Computed values

We ran HSE06 on r²SCAN geometries on an In atom (bonded to 5 O; 2.82 Å from the defect) at interstitial H (charge -1; as H on metal; nearest metals In at 1.8 Å, Zn at 2.1 Å, In at 2.8 Å, Ga at 3.1 Å and Zn at 3.3 Å) in a-InGaZnO4 cooled at a rate of 270 × 10¹² K/s (remark: such values missed their lab check, which had only other elements; a learned potential made the glass; usually not the lowest form at this charge; includes a lasting rearrangement of the glass) and found that its ¹¹⁵In C_Q is -158 MHz.